Calculated properties

AuCoIn2Sn6 (space group C2, no. 5) / r²SCAN (remark: doubtful: it includes the strain energy of another functional's geometry) / formation energy from the elements: 0.0 eV per atom
beta-Sn3N4 (space group P6_3/m, no. 176) / GGA-PBE (remark: doubtful: it includes the strain energy of another functional's geometry) / formation energy from the elements: 0.3 eV per atom
PbCaSn2O6 (space group P4/mmm, no. 123) / r²SCAN / formation energy from the elements: -1.9 eV per atom
HoNi4Si2 (space group Pnnm, no. 58) / GGA-PBE / formation energy from the elements: -0.6 eV per atom